Formula, Symmetry, System, Method, Remark, Result
hexagonal GaN, -, "lithium–sulfur defect pair (Li_Ga–S_N), q = -1", r2SCAN meta-GGA, -, Bader charge of Ga (mean over 2 atoms 3.8 Å from the defect's centre) 1.60 e
a-GaZnO (Ga:Zn = 2:1), -, "O atom (of a hydroxyl; neighbours Ga at 1.93 Å (which has 5 O), Zn at 2.18 Å (5 O), Zn at 2.24 Å (5 O); H at 0.971 Å; 0.97 Å from the defect) at interstitial H (charge +1; as a hydroxyl; nearest metals Ga at 2.3 Å, Zn at 2.6 Å, Zn at 2.6 Å, Ga at 3.0 Å and Zn at 3.3 Å)", r2SCAN meta-GGA, "not checked against measurements; a learned potential made the glass; without the cell's charged background, about 0.2 eV higher per unit of positive charge; with the core hole its sign may differ", initial-state O 1s binding-energy shift (relative to its element's mean in the defect-free film) 1.17 eV; initial-state O 1s binding-energy shift (relative to the same atom without the defect) 1.41 eV
S diffusion in Rh (bulk), -, -, r2SCAN meta-GGA, this method missed its lab check, energy of the substitutional S above the most stable state of S there 0.00 eV; energy of the pair of substitutional S and a vacancy on Rh sites above the most stable state of S there 1.12 eV; energy of the S interstitial or interstitialcy above the most stable state of S there 0.86 eV
"V_Si near the interface in SiO2/4H-SiC model 3, with SiO2 on both polar faces", -, "5.8 Å into the 4H-SiC from interface 1, the Si face, (0001), of 4H-SiC against SiO2, at a site bonded to 4 C, Fermi level at the VBM of 4H-SiC, against Si", r2SCAN meta-GGA, one site in one model; the defect moves or rebonds away from this site; not checked against measurements, formation energy (charge +2) 4.53 eV; formation energy (charge 0) 7.15 eV
(0001) face of bare ruthenium, -, "ordered monolayer of the phosphonic acid C12H27O3P (R-PO(OH)2 → RPO3H* + ½ H2, R = dodecyl), 1-molecule cell, 3.97 molecules/nm²", rev-vdW-DF2, this kind of calculation missed its lab check; such tilts were far too large, tilt of the tails from the surface normal 46 degrees
a-InZnO (In:Zn = 5:1), -, "O atom (bonded to 4 In; 3.79 Å from the defect) at interstitial H (charge +1; as a hydroxyl; nearest metals In at 2.6 Å, In at 2.7 Å, In at 2.8 Å, In at 2.9 Å and In at 3.0 Å)", r2SCAN meta-GGA, "not checked against measurements; a learned potential made the glass; without the cell's charged background, about 0.2 eV higher per unit of positive charge; with the core hole its sign may differ", initial-state O 1s binding-energy shift (relative to its element's mean in the defect-free film) 0.24 eV; initial-state O 1s binding-energy shift (relative to the same atom without the defect) 0.06 eV
"Sn_3 on NH-terminated TiN(111), NH filling every site of the next N layer", -, "lowest-energy structure found, unreacted with the surface", GGA-PBEsol, the same calculation in r2SCAN+rVV10 missed its lab check; includes a change of depth between the clusters; an idealized termination, energy to detach one atom as an isolated adatom -1.01 eV
wurtzite AlN, P63mc, "titanium–hydrogen defect pair (Ti_Al–H_i), μ_tot(q = +2) = 0 μB, μ_tot(q = +1) = 1 μB, q = +2 in a metastable atomic configuration", HSE06 hybrid DFT, one charge is never the lowest (negative U); the pair isn't bound at some charges; such energies were too low in their lab check, vertical emission energy if radiative (electron capture at charge +2) 2.15 eV; vertical photoionization energy (electron release from charge +1) 3.97 eV; vertical emission energy if radiative (hole capture at charge +1) 1.62 eV; vertical photoionization energy (hole release from charge +2) 3.44 eV
amorphous In-Ga oxide (In:Ga = 1:2), -, metal atom (of those within 4 Å) whose 1s level changes most at an O vacancy (charge +2), HSE06 ΔSCF on r2SCAN geometries, "not checked against measurements; a learned potential made the glass; without the cell's charged background, about 0.2 eV higher per unit of positive charge; some sites include a lasting rearrangement of the glass", "core-level Ga 2p binding-energy shift (relative to its element's mean in the defect-free film, mean over 21 sites where that is Ga) 0.46 eV; core-level Ga 2p binding-energy shift (relative to its element's mean in the defect-free film, lowest of 21 sites where that is Ga) -0.42 eV; core-level Ga 2p binding-energy shift (relative to its element's mean in the defect-free film, highest of 21 sites where that is Ga) 1.20 eV; core-level Ga 2p binding-energy shift (relative to its element's mean in the defect-free film, mean over the 3 sites where it's bonded to 3 O) 1.14 eV; core-level Ga 2p binding-energy shift (relative to its element's mean in the defect-free film, mean over the 16 sites where it's bonded to 4 O) 0.35 eV; core-level In 3d binding-energy shift (relative to its element's mean in the defect-free film, mean over 16 sites where that is In) 0.27 eV"
low quartz (SiO2), -, "carbon–vacancy defect pair (C_Si–V_O), μ_tot(q = +2) = 0 μB, μ_tot(q = +1) = 1 μB, q = +2 in a metastable atomic configuration", DD-r2SCAN, one charge is never the lowest (negative U); such values missed their lab check, vertical emission energy if radiative (electron capture at charge +2) 2.85 eV; vertical photoionization energy (electron release from charge +1) 8.32 eV; vertical emission energy if radiative (hole capture at charge +1) 2.26 eV; vertical photoionization energy (hole release from charge +2) 7.73 eV
"HF-dosed-and-adsorbed Si(100)(2×1)-H (one H atop each dimer atom, 3.4 HF taken up per nm²)", -, 1.18 nm² surface cell, HSE06//r2SCAN+rVV10, "a rebuilt layer, which a real surface needn't reach; r2SCAN+rVV10 missed its lab check on level shifts", highest occupied level of the slab's upper half (relative to vacuum) -6.11 eV; lowest unoccupied level of the slab's upper half (relative to vacuum) -4.07 eV
"hydroxylated monoclinic ZrO2(001), with 7.5 bridging OH per nm²", -, "band of the O-H stretch of OH bonded to two Zr (3 modes per cell) at the reacting site before the step O-H* + MoO2Cl2 → O-MoO2Cl* + HCl, 1.1 nm² cell", rev-vdW-DF2, not checked against measurements, "infrared intensity (per cell, field normal to the surface) 29 km/mol"
the aqueous cleavage of the Ga-N bond of GaCl2(H2O)-NH2 (a cluster model of GaN) by HF, -, "3 further explicit waters, etchant at 1 mol/L, a path on which the metal first binds the new group", PBE0-D3(BJ)/SMD//B3LYP-D4, this method missed its lab check; includes the metal's uptake of water; the metal may hold too few waters, "Gibbs energy of the intermediate relative to the separated reactants (with the bond whole and a new group other than water on the metal, 25 °C) 13.8 kJ/mol; Gibbs energy of the second transition state relative to the separated reactants (Ga-N breaks and H transfer, 25 °C) 43.3 kJ/mol"
reaction Co(tmeda)Cl2* → CoCl2* + tmeda* on Co/Si-terminated CoSi(100) precovered with 6.4 Cl per nm², -, "1.56 nm² cell, tmeda: tetramethylethylenediamine", harmonic transition-state theory on r2SCAN+rVV10//rev-vdW-DF2, "the same calculation in rev-vdW-DF2 missed its lab check on clean surfaces' barriers; the energy of spin polarization is rev-vdW-DF2's; the barrier may be far too high, as the path may not begin at the reactant's lowest pose; only an estimate, as no saddle converged; the slab's lower magnetic state isn't used; may be too fast, as any rise to the separated fragments isn't counted; may be off by tenths of an eV, from the treatment of spin", log10 of the forward rate constant in s⁻¹ (200 °C) 3.4; log10 of the forward rate constant in s⁻¹ (300 °C) 5.2; log10 of the forward rate constant in s⁻¹ (400 °C) 6.4
SiO2 over Si3N4, -, Si atom (bonded to 3 O at 1.65 to 1.68 Å and 1 Si at 2.38 Å; 1.3 Å from the defect's centre; 1.5 Å into the amorphous SiO2 from the interface) at an O vacancy (charge -1; spin moment 1 μB; 0.4 Å into the amorphous SiO2 from the interface) in a stack, r2SCAN ΔSCF on HSE06 geometries, atoms' shifts narrowly missed their lab check; one small model of the interface; the mean of any spin-split line; the carrier is trapped on other atoms nearby; the frozen core made Si's shifts 12% too large in test molecules; includes this model's interface dipole, core-level Si 2p binding-energy shift (relative to the mean line inside the amorphous Si3N4 without the defect) 0.34 eV
Ti adatom on Si/Ti-terminated C54 TiSi2(100), -, "bulk-truncated slab, axes labelled by length, a shortest, c longest", RPBE + transition-state theory with r2SCAN vibrations, the same calculation in r2SCAN missed its lab check on pure metals' adatoms; a lower path may exist; may depend on the cell's size; uses lower magnetic states in which it wasn't relaxed; this ideal face wouldn't be stable in equilibrium; the path runs obliquely to this direction, log10 of the defect's own diffusion coefficient in cm²/s at 300 °C (across [0-11]) -18.2
dissociation of CH2CHCHC* into CHCHCHC* and H* on the Si-terminated HfSi(210) surface (lattice parameters b < c < a), -, -, harmonic transition-state theory on rev-vdW-DF2, this method missed its lab check on barriers, "log10 of the forward rate constant in s⁻¹ (200 °C) 4.0; log10 of the forward rate constant in s⁻¹ (300 °C) 5.6; log10 of the forward rate constant in s⁻¹ (400 °C) 6.7; log10 of the backward rate constant in s⁻¹ (300 °C, per site at unit coverages) 4.4"
amorphous In-Ga-Zn-O (In:Ga:Zn = 1:4:1), -, "Ga atom (with a share of the trapped electrons; neighbours O at 1.97, 2.01 and 2.04 Å; nearest metal Zn at 2.90 Å; 1.65 Å from the defect) at an O vacancy with one H 3.1 Å away (charge -1; as H on metal; the missing O was bonded to 3 Ga; the metals nearest to the vacant site are Ga at 1.6 Å, Ga at 2.3 Å, Ga at 2.6 Å, Ga at 3.0 Å and Zn at 3.2 Å)", r2SCAN ΔSCF, "not checked against measurements; a learned potential made the glass; it may ionize in a larger cell; metals trap two of the electrons, and in HSE06 such forms are almost never as stable as charge +1; includes a lasting rearrangement of the glass; without the cell's charged background, about 0.2 eV higher per unit of positive charge", core-level Ga 2p binding-energy shift (relative to its element's mean in the defect-free film) -1.32 eV
hexagonal La2O3, -, "hafnium–vacancy defect pair (Hf_La–V_La), charge +1, spin 1/2, about C1 symmetry, nucleus: La with 7 O at 2.28 to 2.80 Å, 4.0 Å from the atom with the most spin", HSE06 hybrid DFT, "a lower, rearranged state exists; the isotropic part lacks core polarization", principal ¹³⁹La hyperfine value (smallest in size) -1.78 MHz; principal ¹³⁹La hyperfine value (middle in size) -4.34 MHz; principal ¹³⁹La hyperfine value (largest in size) -4.70 MHz
a-GaZnO (Ga:Zn = 5:1), -, "Ga atom (bonded to 6 O; 3.78 Å from the defect) at interstitial H (charge -1; as a hydroxyl; nearest metals Ga at 2.3 Å, Ga at 2.4 Å, Ga at 2.6 Å, Zn at 2.7 Å and Ga at 3.1 Å)", r2SCAN meta-GGA, "not checked against measurements; a learned potential made the glass; metals trap two of the electrons; without the cell's charged background, about 0.2 eV higher per unit of positive charge; with the core hole its sign may differ", initial-state Ga 1s binding-energy shift (relative to its element's mean in the defect-free film) -0.04 eV; initial-state Ga 1s binding-energy shift (relative to the same atom without the defect) -0.05 eV
CH3CH2O on PF3-precovered Ir(111) (2.9 PF3/nm²), -, surface cell area 1.03 nm², r2SCAN+rVV10//rev-vdW-DF2, the same calculation in rev-vdW-DF2 missed its lab check on clean surfaces, "formation energy (against CH4(g), H2O(g) and H2(g)) 1.55 eV; change in adsorption energy from the clean surface (positive if weaker) 0.07 eV"
a Si vacancy near the interface of ZrO2/SiO2 on Si(001), -, "1.7 Å into the Si from interface 1, the upper (001) face of Si against SiO2, at a site bonded to 4 Si", HSE06 hybrid DFT, one site in one model; one charge is only metastable; a nearby site is lower; a lower state of another sort isn't counted; includes a wider rearrangement of the stack; not converged with the cell's size; this method missed its lab check, transition level above valence band of Si (-1/-2) 1.18 eV; transition level below conduction band of Si (-1/-2) -0.05 eV; transition level above valence band of amorphous SiO2 (-1/-2) 5.14 eV; transition level below conduction band of amorphous SiO2 (-1/-2) 2.33 eV; transition level above valence band of amorphous ZrO2 (-1/-2) 4.27 eV; transition level below conduction band of amorphous ZrO2 (-1/-2) 0.79 eV
Ta2N, P-31m, "B migration by the interstitial mechanism, at rest B takes a site of N and pushes that atom out, at the highest saddle for diffusion in three dimensions, B next to 5 Ta, host N displaced off the lattice sites", r2SCAN meta-GGA, -, vibrational energy ħω of B in the fixed host (lower of two modes across the path) 38 meV; vibrational energy ħω of B in the fixed host (higher of two modes across the path) 124 meV
beta-Si3N4, -, "phosphorus–oxygen defect pair (P_Si–O_i), μ_tot(q = -2) = 1 μB, μ_tot(q = -3) = 0 μB, q = -3 in a metastable atomic configuration", r2SCAN meta-GGA, one charge is never the lowest (negative U); such values missed their lab check, "relaxation energy (charge -2, from the geometry of charge -3) 1.66 eV; relaxation energy (charge -3, from the geometry of charge -2) 2.19 eV"
bare Co(0001), -, "I atom (bonded to C, and to 2 Co of the surface) of intact adsorbed EtI, coverage 1.19 per nm²", r2SCAN ΔSCF on r2SCAN+rVV10 geometries, "its lab check passed, but had no case like this; at best metastable, as a reacted form is lower", "core-level I 3d5/2 binding energy (from the Fermi level, calibrated to one measured line) 620.62 eV"
gas-phase dissociative ionization e⁻ + SnCl2(NHMe2) → SnCl(NHMe2) + Cl⁺ + 2 e⁻, -, -, CCSD(T)//ωB97X-D3(BJ), not checked against measurements, thermochemical threshold energy at 0 K 17.07 eV
"OH- and H-passivated Ge(100)-2×1 (one of each per dimer, OH lining one side of the row and H the other)", -, "C atom (in C8H25HfN4; bonded to 3 H and N; C-N 1.45 Å; one of 4 alike) of reacted Hf(NMe2)4 (turned into C8H26HfN4O (with H2O from the slab, on Ge and O)), adsorbed at an areal density of 0.78/nm²", PBEsol ΔSCF on r2SCAN+rVV10 geometries, not checked against measurements; other products may be lower, "core-level C 1s binding-energy shift (relative to C bonded to 3 H and N in gaseous Hf(NMe2)4, a mean over 8 such atoms) -1.14 eV"
antipolar Pbca-Hf0.5Zr0.5O2 with 6.25% of the host cations replaced by yttrium and 6.25% by tantalum, -, "in-plane lattice fixed to the polar phase's (001) plane at +2% biaxial strain, most stable orientation of this phase, one Hf14Zr14Y2Ta2O64 special quasirandom structure", HSE06 on r2SCAN+rVV10 geometries, not checked against measurements, highest filled level relative to the polar Pca21 film's (aligned at the anions) -0.07 eV; lowest empty level relative to the polar Pca21 film's (aligned at the anions) -0.17 eV
a-InZnO (In:Zn = 1:2), -, "O atom (neighbours Zn at 1.97 Å (which has 4 O), In at 2.07 Å (5 O), Zn at 2.10 Å (5 O), Zn at 2.41 Å (4 O); 2.37 Å from the defect) at an O vacancy (charge +2; the missing O was bonded to 2 In and 2 Zn; nearest metals Zn at 2.3 Å, Zn at 2.3 Å, In at 2.7 Å, In at 3.0 Å and Zn at 3.0 Å)", r2SCAN meta-GGA, such values missed their lab check; a learned potential made the glass, quadrupole coupling C_Q of ¹⁷O 3.24 MHz; field-gradient asymmetry η 0.02
amorphous In-Ga-Zn-O (In:Ga:Zn = 2:1:3), -, "O atom (bonded to 1 In, 1 Ga and 1 Zn; 3.79 Å from the defect) (the lower in coupling of 2 such) at interstitial H (charge +1; as a hydroxyl; nearest metals Zn at 2.5 Å, Zn at 2.5 Å, Zn at 2.6 Å, In at 2.7 Å and In at 3.2 Å)", LAK on r2SCAN geometries, such values missed their lab check; a learned potential made the glass; includes a lasting rearrangement of the glass, quadrupole coupling C_Q of ¹⁷O 4.43 MHz
third transition state in the aqueous cleavage of the Ge-Ge bond of Ge(OH)2F-GeH3 (a cluster model of germanium) by F⁻, -, "3 further explicit waters, etchant at 1 mol/L, associative path; at this point: Ge-Ge breaks", ωB97M-V/SMD//B3LYP-D4, -, Ge-Ge Wiberg bond order (bond to the leaving group) 0.12; intrinsic atomic orbital charge on the central Ge 1.78 e; intrinsic atomic orbital charge on the leaving Ge -0.36 e
bixbyite In2O3, Ia-3, "selenium on the oxygen site (Se_O), charge +1, spin 1/2, about C1 symmetry, nucleus: In with 6 O at 2.16 to 2.22 Å, 3.44 Å from the atom with the most spin", HSE06 hybrid DFT, this charge is never the stable one; the isotropic part lacks core polarization, isotropic ¹¹⁵In hyperfine coupling a -55.0 MHz; axial ¹¹⁵In hyperfine coupling b (A∥ = a + 2b) -1.20 MHz